{"formula": "Xe", "sg": "Fm-3m, no. 225", "case": "at 4 GPa", "xc": "r2SCAN+D3(BJ)", "conduction-band effective mass [mₑ]": 0.44}
{"formula": "CuAlSiTe4", "sg": "I-4", "xc": "rSCAN", "conduction-band effective mass [mₑ]": 0.56}
{"formula": "ordered WSe1.5Te0.5", "sg": "P-6m2, no. 187", "xc": "r2SCAN+rVV10", "remark": "doubtful", "conduction-band effective mass [mₑ]": 0.46}
{"formula": "Sn2TiO4", "sg": "P4_2/mbc, no. 135", "xc": "DFT-r2SCAN", "conduction-band effective mass [mₑ]": 1.36}
{"formula": "MgCdS2", "sg": "P-4m2", "xc": "MS0", "conduction-band effective mass [mₑ]": 0.25}
{"formula": "OCl2", "sg": "I4_1/amd, no. 141", "case": "at 1 GPa", "xc": "r2SCAN+D3(BJ)", "conduction-band effective mass [mₑ]": 0.72}
{"formula": "B6NAs5", "sg": "Pmm2", "xc": "TASK", "conduction-band effective mass [mₑ]": 0.35}
{"formula": "B2O3-I", "case": "+3% uniaxial strain along [0001]", "xc": "DFT-r2SCAN", "conduction-band effective mass [mₑ]": 1.55}
{"formula": "CS2", "sg": "P4_2/mnm, no. 136", "case": "+2.25% biaxial strain in the (001) plane, other dimensions held", "xc": "r2SCAN+D3(BJ)", "remark": "doubtful", "conduction-band effective mass [mₑ]": 1.51}
{"formula": "SrSnTi2O6", "sg": "R3", "case": "on the lattice of SrSnHf2O6", "xc": "LDA+U", "remark": "doubtful", "conduction-band effective mass [mₑ]": 4.29}
{"formula": "KMg4PAs2", "sg": "P4/mmm, no. 123", "xc": "DFT-HSE06", "conduction-band effective mass [mₑ]": 0.39}
{"formula": "HfAl2F8", "sg": "C2/m", "case": "+2% biaxial strain in the (010) plane", "xc": "DFT-HSE06", "remark": "doubtful", "conduction-band effective mass [mₑ]": 6.62}
{"formula": "Sc3SbIn2F14", "sg": "Imm2, no. 44", "xc": "DFT-PBEsol", "remark": "doubtful", "conduction-band effective mass [mₑ]": 3.88}
{"formula": "KH2PO3Se", "sg": "Cm, no. 8", "xc": "DFT-r2SCAN", "conduction-band effective mass [mₑ]": 0.44}
{"formula": "NaGaAsH", "sg": "P6_3mc, no. 186", "xc": "DFT-r2SCAN", "conduction-band effective mass [mₑ]": 0.11}
{"formula": "KrF3", "sg": "P2_1/c, no. 14", "xc": "rVV10", "remark": "doubtful", "conduction-band effective mass [mₑ]": 2.95}
{"formula": "NaLuCo4O8", "sg": "F-43m", "xc": "DFT-r2SCAN", "conduction-band effective mass [mₑ]": 0.96}
{"formula": "K2Mn2STeSe", "sg": "Cm", "xc": "DFT-PBEsol", "remark": "doubtful: the gap is so narrow that the bands may be inverted", "conduction-band effective mass [mₑ]": 4.05}
{"formula": "ilmenite-type ZnGeO3", "sg": "R-3, no. 148", "case": "+2.25% shear strain between [0001] and [1-100]", "xc": "GLLB-SC", "conduction-band effective mass [mₑ]": 0.28}
{"formula": "Pb3O4", "sg": "Pbam, no. 55", "xc": "SOGGA11", "conduction-band effective mass [mₑ]": 0.57}
{"formula": "In2Ga3P5", "sg": "Imm2", "case": "+1.6% biaxial strain in the (100) plane, other dimensions held", "xc": "DFT-r2SCAN", "conduction-band effective mass [mₑ]": 0.09}
{"formula": "TlSnGaF6", "sg": "P3, no. 143", "xc": "r2SCAN+rVV10", "conduction-band effective mass [mₑ]": 0.72}
{"formula": "RbK5As2", "sg": "P3m1", "xc": "DFT-r2SCAN", "conduction-band effective mass [mₑ]": 0.15}
{"formula": "Ag2HgSnSSe3", "sg": "Cm, no. 8", "xc": "LMBJ", "conduction-band effective mass [mₑ]": 0.09}